According to harmonic transition-state theory on rev-vdW-DF2, *CF3CO → *CF2CO + *F over Rh(100) (remark: this method missed its lab check on barriers) has a log10 of the forward rate constant in s⁻¹ at 200 °C of 1.3, a log10 of the forward rate constant in s⁻¹ at 300 °C of 3.3, a log10 of the forward rate constant in s⁻¹ at 400 °C of 4.8 and a 300 °C reverse rate constant per site at unit coverages, log10(k/s⁻¹) of 2.8.
At the ωB97M-V//r2SCAN+rVV10 level, adsorption structure of WCl6 on bare, non-hydroxylated m-HfO2(-111) (coverage 0.76 per nm², intact) (remark: not checked against measurements; at best metastable, as a reacted form is lower in r2SCAN+rVV10; a bond of the surface opens) shows an adsorption energy (negative if bound) of -2.04 eV.
According to HSE06 on r2SCAN geometries, an O atom (bonded to 3 In and 1 Zn; 2.80 Å from the defect) at interstitial H (charge +1; as a hydroxyl; nearest metals Zn at 2.3 Å, Zn at 2.3 Å, Zn at 2.6 Å, In at 2.6 Å and In at 2.8 Å) in amorphous In-Zn oxide (In:Zn = 1:1) (remark: such values missed their lab check; a learned potential made the glass) has a ¹⁷O QCC (C_Q) of -3.63 MHz.
At the r2SCAN+rVV10 level, a V_S–F complex near the a-HfO2/1L-MoS2 interface (1.5 Å into the monolayer MoS2 from interface 1) (remark: one site in one model; not checked against measurements) shows an E_bind of F (isolated-atom reference, positive = stable against loss of the atom), same charge 0 with and without the atom of 4.53 eV, an E_bind of F (isolated-atom reference, positive = stable against loss of the atom), same charge -2 with and without the atom of 3.66 eV, an energy to remove the bound F as a free atom, with E_F at the VBM of monolayer MoS2 of 5.69 eV and a passivation energy relative to a free F atom (positive for binding), mid-gap Fermi level of monolayer MoS2 of 4.83 eV.
At the HSE06 on r2SCAN geometries level, an O atom (bonded to 3 In; 2.36 Å from the defect) at interstitial H (charge +1; as a hydroxyl; nearest metals In at 2.5 Å, In at 2.6 Å, In at 2.6 Å, In at 3.0 Å and In at 3.4 Å) in a-In2O3 (remark: such values missed their lab check; a learned potential made the glass; the sign means little, as η is near 1) shows a ¹⁷O QCC (C_Q) of 5.00 MHz.
At the rev-vdW-DF2 level, the band of the N-H stretch of weakly hydrogen-bonded NH bonded to Al and Hf (one mode per cell) at the reacting site before the step N-H* + N-Hf(NH2)3* → (N)2Hf(NH2)2* + NH3 (earlier: HfCl4 binds at N-H and loses Cl as HCl, then NH3 replaces the grafted group's Cl with NH2, releasing HCl (three times)) on AlN(10-10) with NH2 and H coadsorbed one per site on all first-layer Al and N atoms respectively (0.9 nm² cell) shows an average length of the stretching bonds of 1.030 Å.
According to DD-r2SCAN, Hf on Si's site next to a vacancy of N in β-Si3N4 (space group P63/m) (in its lowest form at each charge) (remark: not checked against measurements) has a (0/-) CTL above the VBM of 3.59 eV, a pressure coefficient of the energy separation from the VBM up to the (0/-1) level of 13 meV/GPa and a d[E_C − ε(0/-1)]/dP of 1 meV/GPa.
At the RPBE level, a single Al adatom on Al(111) with a 3:1 Al:Au mixed surface layer (remark: not checked against measurements; the added element's arrangement is assumed) shows a ΔE_hop, easy direction of 0.185 eV and an activation barrier for atomic exchange between the adatom and the surface layer of 0.133 eV.
At the r²SCAN level, a vacancy of C next to interstitial H in 3C-SiC (space group F-43m) (3C polytype, charge 0, C2v symmetry) shows an average H–Si bond length over 2 bonds to the defect H of 1.632 Å and a net integrated spin magnetization of 1 μ_B.
At the PBE0-D3(BJ)/SMD//B3LYP-D4 level, the aqueous cleavage of the Al-Sb bond of AlCl2(H2O)-SbH2 (a cluster model of AlSb) by HF (3 further explicit waters, etchant at 1 mol/L, a path on which the metal first binds the new group) (remark: this method missed its lab check; the metal has fewer neighbors than in many solids, so may react far more easily than its film; the metal may hold too few waters; ωB97M-V's barriers on metals are below measured ones) shows a free energy of activation ΔG_act (25 °C, max. rise from reactants or any prior minimum) of 53.7 kJ/mol and a log10 of the reaction rate per bond in 1/s from the Eyring equation at 25 °C with 1 M etchant of 3.4.
At the r²SCAN level, substitutional P on the Cu site in amorphous Cu50Zr50 (mean over sites) (remark: a learned potential made the glass) shows a net Bader charge of P of -1.82 e, a V_Bader(P) of 21.3 Å³, a P magnetic moment of 0 μ_B and a shortest interatomic distance from P of 2.49 Å.
According to r2SCAN+rVV10, an Al atom (in C2H6Al; bonded to 2 C, and to O of the surface) of the adsorbed product of the step O-H* + AlMe3 → O-AlMe2* + CH4 on dimerized (100) face of Si0.5Ge0.5, each dimer carrying OH on its silicon atom and H on its germanium atom, with the OH groups zigzagging from side to side along the row (coverage 0.82 per nm²) (remark: one random arrangement of the alloy; the product may have lower forms) has a minimum bond distance r_min(Al–C) of 1.94 Å, a longest Al–C bond length of 1.95 Å, an Al–O bond length to the surface of 1.71 Å and a vertical distance above the highest heavy atom of the adsorbate-free surface of 0.9 Å.
At the LDA on r2SCAN+rVV10 geometries level, a shorted capacitor of tetragonal (P4mm) BaTiO3 (001) between Pt(001) electrodes (17 cation planes thick, ending in BaO, fcc Pt strained to fit the film, abrupt single-domain model, with Ca in place of all the outermost cations at its top interface, polarized away from the top interface, reached by spontaneous reversal from the opposite polarity) (remark: not checked against measurements) shows an internal electric field along the film normal (positive along the polarization) of 0.4 MV/cm.
According to HSE06 on r2SCAN geometries, an O atom (bonded to 4 Zn; 3.52 Å from the defect) at an O vacancy holding one H (charge +1; as H on metal; the missing O was bonded to 1 In and 2 Zn; nearest metals Zn at 1.8 Å, In at 2.0 Å, Zn at 2.6 Å, Zn at 3.4 Å and Zn at 3.4 Å) in amorphous mixed oxide of indium, gallium and zinc in the atomic proportions 2:1:3 (remark: such values missed their lab check; a learned potential made the glass) has a ¹⁷O QCC (C_Q) of -2.92 MHz.
At the B2GP-PLYP-D3(BJ)//ωB97X-D3(BJ) level, the gas-phase dissociative electron attachment e⁻ + S(OEt)2 → S(OEt)⁻ + OEt (remark: not checked against measurements; a structure keeps a stray imaginary mode) shows a thermochemical onset at 0 K of 1.05 eV.
According to HSE06 ΔSCF on r2SCAN+rVV10 geometries, a C atom (in CH3O3S; bonded to 3 H and S) of the adsorbed product of the step OH* + MeSO3H → O3SMe* + H2O on hydroxylated (001) surface of anatase TiO2 with 4.7 terminal OH groups per nm² (coverage 0.78 per nm²) (remark: its lab check passed, but had no case like this; the real surface's full reconstruction is left out; the product may have lower forms) has a C 1s BE (vs. E_vac of the adsorbate-free surface, one-point calibration to experiment) of 291.28 eV.